First-principles data

compound & system & method & length of the new Sn-O bond in the product [Å] & length of the new N-Ti bond in the product [Å] \\
\hline
TiO2(101) (anatase), bare & reaction Sn(NMe2)4 → Sn(NMe2)3* + NMe2* (dissociative adsorption), 1.16 nm² cell & r²SCAN+rVV10 & 2.00 & 1.93 \\